## Zn substituting for Ru at the Σ3 (111)[1-10] symmetric tilt grain boundary in CsCl-type RuAl, 6.49 solute atoms per nm²
r²SCAN + Landauer transport results
remark: this method missed its lab check on pure metals' clean boundaries; may not be converged
ΔRA relative to the clean boundary: 0.63 fΩ m²
resistance-area product: 2.14 fΩ m²
electron reflection coefficient R (mean): 74.8 %
Landauer conductance divided by cross-sectional area: 0.3501 ×10¹⁵ S/m²

## InAs [F-43m], under a constant hydrostatic pressure of 4 GPa, in tension along [111], other stresses relaxed, stress and strain counted from the hydrostatic state
RPBE results
remark: not checked against measurements
tensile σ_ideal (first true-stress peak): 12.1 GPa
critical engineering strain εc at peak tensile stress: 20 %

## amorphous In-Ga-Zn oxide (In:Ga:Zn = 3:2:1), O atom (bonded to 2 In, 1 Ga and 1 Zn; 3.20 Å from the defect) at an O vacancy with one H 3.5 Å away (charge -1; as H on metal; the missing O was bonded to 1 Ga and 3 Zn; the metals nearest to the vacant site are Zn at 1.5 Å, Ga at 1.7 Å, Zn at 2.0 Å, In at 3.3 Å and Ga at 3.5 Å)
r2SCAN meta-GGA results
remark: not checked against measurements; a learned potential made the glass; metals trap two of the electrons, and in HSE06 such forms are almost never as stable as charge +1; without the cell's charged background, about 0.2 eV higher per unit of positive charge; with the core hole its sign may differ
initial-state O 1s core-level binding energy shift relative to the O average in the defect-free film: 0.52 eV
O 1s binding energy shift without final-state effects, relative to the same atom in the absence of the defect: -0.10 eV

## gas-phase dissociation GaCl2(iPr-amd) → GaCl(iPr-amd) + Cl, iPr-amd: N,N'-diisopropylacetamidinato
ωB97M-V//ωB97X-D3(BJ) results
remark: not checked against measurements
BDE(0 K): 4.56 eV

## the reaction Ta(N(CH3)2)5* → Ta(N(CH3)2)4* + N(CH3)2* on N-terminated ε-TaN(10-11)
RPBE//rev-vdW-DF2 results
remark: the top lies below the separated reactants or products
transition-state energy relative to the gas-phase reactant: 0.59 eV

## wurtzite-phase Zn0.67Mg0.33O(0001) layer between two gold (111) contacts held at the same potential, 8 cation layers, chemically ordered alloy with zigzag chains of the minority cation, face-centered cubic Au strained to fit the film, sharp single-domain model, interface from which the polarization points away
r²SCAN+rVV10 results
remark: not checked against measurements; an electrode reconstructed
d_int (last cation plane of the film to first plane of the electrode): 2.83 angstrom
electrode rumpling (first atomic layer): 0.21 angstrom
net charge of the nearer electrode half by Bader partitioning, normalised to interface area: 2.08 e/nm²
mean Bader charge q_Bader of the film's outermost O: -1.27 e
maximum protrusion of film oxygen beyond the film's outermost cations: 0.56 angstrom

## amorphous InGaZnO_x (In/Ga/Zn molar ratio 3/1/1), O atom (bonded to 2 In, 1 Ga and 1 Zn; 3.47 Å from the defect) at an O vacancy holding two H (charge +2; as one H on metal and a hydroxyl; the missing O was bonded to 4 In; nearest metals In at 2.1 Å, In at 2.5 Å, In at 2.6 Å, In at 3.1 Å and In at 3.7 Å)
r2SCAN meta-GGA results
remark: such values missed their lab check; a learned potential made the glass
C_Q (e²qQ/h) of ¹⁷O: 2.45 MHz
electric field gradient asymmetry parameter: 0.54

## orthorhombic titanium monosilicide [Pnma], phosphorus diffusing interstitially, along [001], the slowest diffusion direction
r²SCAN+rVV10 + harmonic transition-state theory on rescaled r²SCAN geometries and vibrations results
remark: not checked against measurements; most of the impurity would be trapped at vacancies, so a measured diffusivity would be lower
log10 of the diffusion coefficient in m²/s at 100 °C: -36.5
log10 of the diffusion coefficient in m²/s at 400 °C: -23.0
log10 of the diffusion coefficient in m²/s at 800 °C: -16.7
effective activation energy of diffusivity, −kB d(ln D)/d(1/T), at 400 °C: 2.24 eV
log10 of the diffusion pre-exponential factor D0 (m²/s) at 400 °C: -6.2

## a shorted capacitor of polar (Pca21) Hf0.5Zr0.5O2 (001) between Ti-ended TiN(111) electrodes, 8 cation planes thick, ordered alloy, at +1% biaxial strain, rock-salt TiN strained to fit the film, abrupt single-domain model, polarization counted from cubic fluorite
r²SCAN+rVV10 results
remark: the same calculation in HSE06 missed its lab check
Schottky barrier for electrons ΦBn (P away from the contact): 0.80 eV
electron barrier height for polarization directed toward the interface: 0.69 eV
hole barrier height for polarization directed away from the interface: 3.81 eV
hole barrier height for polarization directed toward the interface: 3.91 eV

## the aqueous cleavage of the Si-Ge bond of Si(GeH3)(OH)2-GeH3 (a cluster model of SiGe) by water, 6 further explicit waters, in pure water, associative path
ωB97M-V/SMD//B3LYP-D4 results
remark: this method missed its lab check; in ωB97M-V/SMD it lies below a neighboring minimum, so is no barrier from that side
ΔG‡ for H transfer via TS3 measured from the separated reactants at 25 °C: 36.6 kJ/mol

## rhombohedral perovskite lanthanum aluminate, vanadium atom occupying an aluminum lattice site, overall spin moment 1 μB when the defect charge is +1, 2 μB when it is 0
HSE06 hybrid DFT results
remark: such values missed their lab check
FWHM at 0 K of the luminescence from electron capture by a centre of charge +1: 0.54 eV
free-to-bound emission linewidth at 0 K (hole capture in charge state 0): 0.52 eV

## the gas-phase protolysis WO2Cl2 + CH3CH2OH → WO2(CH3CH2O)Cl + HCl
ωB97X-D3(BJ) results
W-O distance (new bond, first product): 1.85 angstrom
W–O Mayer bond order in the first product (new bond): 1.10
Hirshfeld charge of W in the first product: 0.82 e
H-Cl distance (new bond, second product): 1.28 angstrom
MBO(H–Cl) for the new bond in the second product: 0.99

## rutile SnO2 [P42/mnm], Bi on Sn's site, in its lowest form at each charge
HSE06 hybrid DFT results
remark: not checked against measurements
(+/0) donor level above the valence band: 2.43 eV
pressure coefficient of the (+1/0) transition level relative to the valence band maximum: 39 meV/GPa
pressure coefficient of the (+1/0) transition level relative to the conduction band, as depth below the CBM: 16 meV/GPa

## hexagonal ruthenium [P6_3/mmc], randomly distributed Br_Ru substitutional defects, c = 6.2/100 per lattice site
GGA-PBEsol results
mass density: 12.2 g cm⁻³
ΔV/V0 vs. the defect-free crystal with equal site count (uncertainty ≥ 0.5 percentage points): 2.4 %

## short-circuited CoSi2(001)/Hf0.5Zr0.5O2(001)/CoSi2(001) capacitor with a ferroelectric Pca2_1 film and Si-terminated electrodes, 8 cation planes thick, ordered alloy, fluorite-type CoSi2 strained to fit the film, abrupt single-domain model, polarization counted from cubic fluorite, with 1/2 O removed and 1/2 F added for each outermost cation at its top interface, polarized toward the top interface
r²SCAN+rVV10 results
remark: not checked against measurements; the electrode is strained by up to 5.1%
zero-field OOP polarization of the mid-film geometry (ref. cubic fluorite): 57.5 μC/cm²
D (mid-film): 58.2 μC/cm²
out-of-plane strain at the film centre with respect to bulk constrained to the same in-plane lattice: -0.2 %

## reaction Ir(CH2CHCHCH2)(Cp)* → Ir(CH2CHCHCH2)* + (Cp)* on Ir(111) precovered with 1.9 (Cp) per nm², periodic surface cell of 1.61 square nanometres
rev-vdW-DF2 results
remark: the layer has a lower arrangement that the search missed; DFT didn't follow the whole path
stretched Ir-C bond length in the TS geometry (bond breaking): 2.18 angstrom
absolute value of the transition-state imaginary frequency, frozen slab: 106 cm^-1
Q_ads^TS (Bader, net): 0.11 e
ZPE(TS) − ZPE(reactant state): -0.09 eV

## hydroxylated α-Al2O3(0001), with 15.3 bridging OH per nm², band of the bend of OH bonded to two Al (the 3rd highest in wavenumber of 3 such; one mode per cell) at the reacting site after the step O-H* + O-Hf(OH)3* → (O)2Hf(OH)2* + H2O (earlier: HfCl4 binds at O-H and loses Cl as HCl, then H2O replaces the grafted group's Cl with OH, releasing HCl (three times)), 1.4 nm² cell
r²SCAN+rVV10 results
remark: such values missed their lab check in r2SCAN+rVV10; the product may have lower forms; less sure, as it couples to atoms that were held
ω_harm: 901 cm^-1
ν̃_harm with H replaced by ²H: 693 cm^-1

## bulk SnF4 [I4/mmm], etch reaction SnF4(s) + 3 HCOOH(g) → SnF(HCOO)3(g) + 3 HF(g)
ωB97M-V//r²SCAN+rVV10 results
remark: only r2SCAN+rVV10 has a lab check's verdict
ΔE_rxn per atom removed (overall reaction): 1.47 eV

## Si-site Ga near the a-SiO2/a-InGaZnO4 interface, 1.8 Å into the amorphous SiO2 from interface 2, at a site bonded to 4 O, Fermi level at the VBM of amorphous InGaZnO4, against α-Ga and Si
HISS results
remark: one site in one model; not converged with the cell's size; a hybrid's energy for a metal is a doubtful reference; not checked against measurements
formation energy, charge state +1: 3.89 eV
formation energy, charge state 0: 5.33 eV
formation energy, charge state -1: 6.61 eV

## cubic diamond (carbon), pair made of a substitutional aluminum atom and a substitutional nitrogen atom, charge +1, spin 1/2, about Cs symmetry, nucleus: C with 4 C at 1.49 to 1.56 Å, 1.49 Å from the atom with the most spin, mean of 2 alike
PBEsol on HSE06 geometries results
remark: probably depends on the cell's size
¹³C Fermi contact term a: -3.48 MHz
b(¹³C) (where A∥ = a + 2b): 1.73 MHz
Voronoi atomic spin population ρ: 0.010 electrons

## H interstitial near the amorphous HfO2/monolayer WS2 interface, 0.4 Å into the monolayer WS2 from interface 2, bonded to 1 O at charge +1, bonded to 1 Hf at charge -1, Fermi level at the VBM of monolayer WS2, against H2 molecules
r²SCAN+rVV10 results
remark: one site in one model; not checked against measurements
formation energy, charge state +1: -1.90 eV
formation energy, charge state 0: 1.85 eV
formation energy, charge state -1: 2.69 eV

## elementary step Si3H8* → SiH3SiH2SiH2* + H* on the Si-terminated (011) surface of MnP-type RhSi (axes b < a < c)
rev-vdW-DF2 results
remark: it probably has a faster way to split
stretched Si-H bond length in the TS geometry (bond breaking): 2.02 angstrom
absolute value of the transition-state imaginary frequency, frozen slab: 173 cm^-1
Q_ads^TS (Bader, net): -0.04 e
ZPE(TS) − ZPE(reactant state): -0.02 eV

## reaction Ti(N(CH3)2)2Cl2* → Ti(CH3NCH2)(N(CH3)2)Cl2* + H* on Si-terminated C54-TiSi2(111) precovered with 8.8 Si per nm², periodic surface cell of 1.36 square nanometres
optB88-vdW//rev-vdW-DF2 results
remark: the same calculation in rev-vdW-DF2 missed its lab check on clean surfaces' barriers; it binds differently on the clean surface
transition-state energy relative to that on the clean surface, both referenced to the gas phase: 0.43 eV

## reaction Ni(tmeda)Cl* → NiCl* + tmeda* on Al-terminated NiAl(100), tmeda: tetramethylethylenediamine
rev-vdW-DF2 results
remark: this method missed its lab check; no saddle was found on the path
peak energy of the proposed reaction pathway with respect to the adsorbed reactant: 0.51 eV

## amorphous InGaO_x (In/Ga = 1/2), O atom (bonded to 3 Ga at 1.85 to 1.94 Å), pristine structure from quench run 6
r²SCAN with semicore states results
remark: such values missed their lab check; a learned potential made the glass
C_Q (e²qQ/h) of ¹⁷O: 4.32 MHz

## aluminum nitride, pair made of a boron atom occupying an aluminum lattice site and a hafnium atom occupying an aluminum lattice site, global-minimum configuration found for each charge state
HSE06 hybrid DFT results
remark: not checked against measurements
algebraically smallest eigenvalue of Pij, the elastic dipole tensor, in the 0 charge state (positive if the crystal expands): -7.5 eV
P2 (q = 0), elastic dipole tensor eigenvalue with P1 ≤ P2 ≤ P3 (positive for expansion): -1.1 eV
P1 in the 0 charge state (elastic dipole principal values ordered P1 ≥ P2 ≥ P3, positive for dilatation of the crystal): 3.1 eV

## monolayer Ga2Se2Te in the α-In2Se3 structure with atomic sequence Se–Ga–Se–Ga–Te from bottom to top, polar start, lower cation fourfold and upper cation sixfold coordinated, relaxed
GGA-PBEsol results
remark: not checked against measurements
lattice const.: 3.887 angstrom

## Ga vacancy near the interface of SiO2 on the polar faces of GaN, interface 1 between Ga-polar GaN (0001) and SiO2, 3.3 Å into the GaN, site with 4 N bonds, εF at VBM of GaN, α-Ga reference
r2SCAN meta-GGA results
remark: one site in one model; not checked against measurements
formation energy, charge state 0: 7.13 eV
formation energy, charge state -1: 7.73 eV

## amorphous GaZnO_x (Ga/Zn = 5/1), Ga atom (bonded to 4 O; 2.39 Å from the defect) at interstitial H (charge -1; as H on metal; nearest metals Ga at 1.5 Å, Ga at 2.4 Å, Ga at 2.6 Å, Ga at 3.0 Å and Ga at 3.1 Å)
LAK on r²SCAN geometries results
remark: such values missed their lab check; a learned potential made the glass; usually not the lowest form at this charge
⁷¹Ga NMR quadrupolar coupling parameter C_Q: -10.0 MHz

## adsorbate-free MgO(100), ligand transfer O* + Hacnac → O-H* + acnac* (acnac = 4-iminopent-2-en-2-olate), which hands acnac to a top Mg atom (originally bonded to 5 O), in-plane supercell area: 1.41 nm2
r²SCAN+rVV10 results
Bader charge of the reacting Mg atom at the transition state: 1.74 e
Bader charge of the reacting O atom at the transition state: -1.62 e
Bader charge of the reacting H atom at the transition state: 0.56 e
Bader charge of the reacting N atom at the transition state: -1.39 e

## alpha-quartz silica [P3_221], pair made of an aluminum atom occupying a silicon lattice site and a zirconium atom occupying a silicon lattice site, overall spin moment 1 μB when the defect charge is 0, 0 μB when it is -1
r2SCAN meta-GGA results
remark: the pair isn't bound at some charges; from an extrapolated curve; such barriers missed their lab check, and real ones can be far lower
electron capture barrier Eb (classical, CCD, initial charge state q = 0): 2.28 eV
hole capture barrier Eb (classical, CCD, initial charge state q = -1): 0.03 eV
Marcus activation energy for hole capture by the defect in charge state -1: 0.00 eV

## amorphous GaZnO_x (Ga/Zn = 1/2), Zn atom (bonded to 4 O; 3.41 Å from the defect) at an O vacancy holding two H (charge +2; as one H on metal and a hydroxyl; the missing O was bonded to 1 Ga and 3 Zn; nearest metals Ga at 1.7 Å, Zn at 2.1 Å, Zn at 2.3 Å, Zn at 2.9 Å and Ga at 3.4 Å)
HSE06 on r²SCAN geometries results
remark: such values missed their lab check; a learned potential made the glass
⁶⁷Zn quadrupole coupling constant (C_Q): 31.2 MHz